First-principles data

Within PBEsol+SOC, YCoGe in P63/mmc is found to have a density of states within about 0.2 eV of the Fermi level of 0.898 states/eV per atom.

Bi1 Cd1 Ga1 Te1 in R3m, no. 160 was studied in HSE06 hybrid DFT, where its density of states within about 0.2 eV of the Fermi level equals 0.018 states/eV per atom.